Computed values

Calculations on the reaction MoO2Cl2 → MoO2Cl* + Cl* at a full inhibitor layer of ethanol (bound by EtOH → C2H5O* + ½ H2; 5.9 per nm²) on bare Mo(110) (1.54 nm² cell, gas at 10 Pa) with transition-state theory on r²SCAN+rVV10 (remark: not checked against measurements; from a constrained structure, not a true saddle; the inhibitors move aside, over an unknown barrier; the top may be a constrained point on the way into the layer; with estimated vibrations) yield a log10 of the reverse rate constant in s⁻¹ (400 °C) of -3.7 and a log10 of the reaction probability per collision (400 °C) of 0.0.
With transition-state theory on r²SCAN+rVV10, we obtain for the reaction AlMe3 → C3H8Al* + H* (by C-H scission; AlMe3 = trimethylaluminium) at a full inhibitor layer of butanethiol (bound by BuSH → C4H9S* + ½ H2; 5.7 per nm²), less one molecule per cell, on bare ruthenium(0001) (surface cell area 1.57 nm², p = 10 Pa) (remark: not checked against measurements; from a constrained structure, not a true saddle; other bonds change too; the top may be a constrained point on the way into the layer; with estimated vibrations) a log10 of the reverse rate constant in s⁻¹ (250 °C) of -1.3.
With transition-state theory on r²SCAN+rVV10, we obtain for the reaction O-H* + Hf(MeCp)2Me(OMe) → O-Hf(MeCp)2Me* + MeOH (Hf(MeCp)2Me(OMe) = methoxo(methyl)bis(methylcyclopentadienyl)hafnium) on hydroxylated monoclinic ZrO2(-111) facet bearing 4.5 bridging OH groups per square nanometer (surface cell area 1.33 nm², p = 10 Pa) (remark: this method missed its lab check on sticking probabilities; a lower path may exist) a log10 of the reverse rate constant in s⁻¹ (250 °C) of 5.6 and a log10 of the reaction probability per collision (250 °C) of 0.0.
With transition-state theory on r²SCAN+rVV10, we obtain for the reaction O-H* + Mo(PhEt)2 → O-Mo(PhEt)(PhEt·H)* (Mo(PhEt)2 = bis(ethylbenzene)molybdenum) at a full inhibitor layer of (dimethylamino)trimethylsilane (bound by SiMe3(NMe2) + H* → SiC3H9* + C2H7N; 2.7 per nm²), less one molecule per cell, on amorphous Al2O3 with 7.2 OH/nm² (surface cell area 1.11 nm², p = 10 Pa) (remark: not checked against measurements; one patch of a glass that a learned potential made; the slab has a lower form; with estimated vibrations) a log10 of the reverse rate constant in s⁻¹ (250 °C) of 9.8.
Calculations on the reaction MoH(C5H5)2* + H2 → MoH2(C5H5)2* + H* (with that H on an atom that held the fragment) on amorphous SiO2 with 4.1 OH per nm², carrying the product of O-H* + MoCp2H2 → O-MoH(C5H5)2* + H2 (1.45 nm² cell, gas at 10 Pa) with transition-state theory on ωB97M-V//r²SCAN+rVV10 (remark: not checked against measurements; a product has no bond to the surface, and might desorb; an approximate top, which may be no true saddle; one patch of a glass that a learned potential made; other bonds change too; the precursor's own reaction is doubtful; the slab has a lower form) yield a log10 of the reverse rate constant in s⁻¹ (250 °C) of 1.0.
With transition-state theory on r²SCAN+rVV10, we obtain for the reaction MoO2Br2 → MoO2Br* + Br* at a full inhibitor layer of acetylacetone (enol) (bound by Hacac → C5H7O2* + ½ H2; 3.4 per nm²) on bare TiN(100) (1.78 nm² cell, gas at 10 Pa) (remark: not checked against measurements; from a constrained structure, not a true saddle; its electronic state is in doubt; with estimated vibrations) a log10 of the reverse rate constant in s⁻¹ (400 °C) of 7.9.
Calculations on the reaction N-H* + Ru(tmm)(CO)3 → N-Ru(CO)3(tmm·H)* (Ru(tmm)(CO)3 = tricarbonyl(trimethylenemethane)ruthenium) at a full inhibitor layer of butylamine (bound by BuNH2 → C4H11N*; 1.7 per nm²) on a-Si3N4 surface bearing 4.3 NH2 groups and 4.3 NH groups per nm² (surface cell area 1.16 nm², p = 10 Pa) with transition-state theory on r²SCAN+rVV10 (remark: not checked against measurements; a higher saddle may lie on the way; an unconfirmed saddle; its edge-sharing tetrahedra may be unusually reactive; one patch of a glass that a learned potential made; other bonds change too; the slab has a lower form; with estimated vibrations) yield a log10 of the reverse rate constant in s⁻¹ (250 °C) of -1.3.
Calculations on the reaction HfCp(NMe2)3 → C11H22HfN3* + H* (by C-H scission; HfCp(NMe2)3 = (cyclopentadienyl)tris(dimethylamido)hafnium) at a full inhibitor layer of pyridine (bound by pyridine → C5H4N* + ½ H2; 4.7 per nm²), less one molecule per cell, on bare copper(111) (surface cell area 1.48 nm², p = 10 Pa) with transition-state theory on optB88-vdW//r²SCAN+rVV10 (remark: not checked against measurements; a product has no bond to the surface, and might desorb; with estimated vibrations) yield a log10 of the reverse rate constant in s⁻¹ (250 °C) of 9.5.
With transition-state theory on optB88-vdW//r²SCAN+rVV10, we obtain for the reaction Mo(C6H6)2 → C12H11Mo* + H* (by C-H scission) on bare tungsten(110) (surface cell area 1.13 nm², p = 10 Pa) (remark: r2SCAN+rVV10 missed its lab check on sticking probabilities; crowded by its periodic images) a log10 of the reverse rate constant in s⁻¹ (250 °C) of 3.6.
With transition-state theory on ωB97M-V//r²SCAN+rVV10, we obtain for the reaction FC6H4NH2 → FC6H4NH2* (which only swaps a proton with the surface) on amorphous HfO2 with 6.7 OH/nm² (surface cell area 1.19 nm², p = 10 Pa) (remark: r2SCAN+rVV10 missed its lab check on sticking probabilities; a lower path may exist; one patch of a glass that a learned potential made; other bonds change too; the saddle may be that of another motion; the step only swaps a proton, and leaves the molecule whole) a log10 of the reverse rate constant in s⁻¹ (250 °C) of 1.4.
With transition-state theory on rev-vdW-DF2//r²SCAN+rVV10, we obtain for the reaction C6H6N* + H2O → aniline + OH* at a full inhibitor layer of aniline (bound by aniline → C6H6N* + ½ H2; 2.0 per nm²) on bare cobalt(0001) (surface cell area 1.47 nm², p = 10 Pa) (remark: r2SCAN+rVV10 missed its lab check on layers' densities and losses; an unconfirmed saddle; the reference surface isn't in its lowest form; the saddle covers only part of the step; the top comes before the co-reactant splits; with estimated vibrations) a log10 of the reverse rate constant in s⁻¹ (250 °C) of 11.7 and a log10 of the reaction probability per collision (250 °C) of -4.4.
With transition-state theory on r²SCAN+rVV10, we obtain for the reaction O-H* + Ru(PhEt)(Et-chd) → O-Ru(PhEt)(Et-chd·H)* (Ru(PhEt)(Et-chd) = (1-ethyl-1,4-cyclohexadiene)(ethylbenzene)ruthenium) on Cu2O(100) with 5.6 bridging OH per 100 Å² (model for the native oxide on copper) (surface cell area 1.43 nm², p = 10 Pa) (remark: this method missed its lab check on sticking probabilities; a lower path may exist) a log10 of the reverse rate constant in s⁻¹ (250 °C) of 4.2.